DFT results

## Cu2PdSi (space group Cmcm)
DFT-r2SCAN results
unscreened plasma energy of free electrons: 4.59 eV
least unscreened plasma energy over polarisations: 4.22 eV
lowest plasmon: 14.97 eV
plasmonic quality −ε1/ε2 at 633 nm: 0.58
sunlight absorbed by an opaque piece: 37 %
daylight through a 10 nm film: 27 %

## Ti5NbGa4 (space group P4/mmm)
DFT-r2SCAN results
unscreened plasma energy of free electrons: 3.01 eV
least unscreened plasma energy over polarisations: 1.07 eV
lowest plasmon: 17.59 eV
plasmonic quality −ε1/ε2 at 633 nm: 0.08
sunlight absorbed by an opaque piece: 42 %
daylight through a 10 nm film: 21 %

## YPt7Bi2P2 (space group I4/mmm)
DFT-r2SCAN results
unscreened plasma energy of free electrons: 4.01 eV
least unscreened plasma energy over polarisations: 3.47 eV
lowest plasmon: 15.54 eV
plasmonic quality −ε1/ε2 at 633 nm: 0.08
sunlight absorbed by an opaque piece: 38 %
daylight through a 10 nm film: 17 %

## Rh2MnSi (space group P4/mmm)
DFT-r2SCAN results
unscreened plasma energy of free electrons: 3.34 eV
least unscreened plasma energy over polarisations: 3.26 eV
lowest plasmon: 19.92 eV
sunlight absorbed by an opaque piece: 44 %
daylight through a 10 nm film: 19 %
width of hyperbolic range: 0.00 eV

## Mg2PdCuGa4 (space group Amm2)
DFT-r2SCAN results
unscreened plasma energy of free electrons: 5.85 eV
least unscreened plasma energy over polarisations: 4.99 eV
lowest plasmon: 14.35 eV
plasmonic quality −ε1/ε2 at 633 nm: 0.33
sunlight absorbed by an opaque piece: 31 %
daylight through a 10 nm film: 18 %

## Sc5Si2Sb2 (space group Cmce)
DFT-r2SCAN results
unscreened plasma energy of free electrons: 1.92 eV
least unscreened plasma energy over polarisations: 1.29 eV
lowest plasmon: 15.77 eV
sunlight absorbed by an opaque piece: 53 %
daylight through a 10 nm film: 31 %
width of hyperbolic range: 0.00 eV

## Pd6AuBi2 (space group C2/m)
DFT-r2SCAN results
unscreened plasma energy of free electrons: 4.48 eV
least unscreened plasma energy over polarisations: 3.75 eV
plasmonic quality −ε1/ε2 at 633 nm: 0.24
sunlight absorbed by an opaque piece: 38 %
daylight through a 10 nm film: 25 %
width of hyperbolic range: 0.00 eV

## Ce3GaBr3 (space group Pm-3m)
r2SCAN+rVV10 results
unscreened plasma energy of free electrons: 1.78 eV
lowest plasmon: 11.30 eV
plasmonic quality −ε1/ε2 at 633 nm: 0.06
sunlight absorbed by an opaque piece: 61 %
daylight through a 10 nm film: 53 %
mean interband ε2 from 800 to 2500 nm: 14

## YNi3Si3 (space group I4/mmm)
DFT-r2SCAN results
unscreened plasma energy of free electrons: 4.99 eV
least unscreened plasma energy over polarisations: 3.32 eV
lowest plasmon: 18.31 eV
sunlight absorbed by an opaque piece: 45 %
daylight through a 10 nm film: 35 %
width of hyperbolic range: 0.00 eV

## Zn5Ga2Al4 (space group C2/m)
DFT-r2SCAN results
unscreened plasma energy of free electrons: 6.60 eV
least unscreened plasma energy over polarisations: 5.61 eV
lowest plasmon: 13.69 eV
plasmonic quality −ε1/ε2 at 633 nm: 1.2
sunlight absorbed by an opaque piece: 17 %
daylight through a 10 nm film: 10 %

## YPd15Sb4 (space group P4/mmm)
DFT-r2SCAN results
unscreened plasma energy of free electrons: 3.09 eV
least unscreened plasma energy over polarisations: 1.72 eV
lowest plasmon: 13.30 eV
plasmonic quality −ε1/ε2 at 633 nm: 0.16
sunlight absorbed by an opaque piece: 40 %
daylight through a 10 nm film: 18 %

## TiNi2Cu (space group I4/mmm)
DFT-r2SCAN results
unscreened plasma energy of free electrons: 4.33 eV
least unscreened plasma energy over polarisations: 3.94 eV
lowest plasmon: 13.24 eV
interband onset: 0.46 eV
sunlight absorbed by an opaque piece: 43 %
daylight through a 10 nm film: 15 %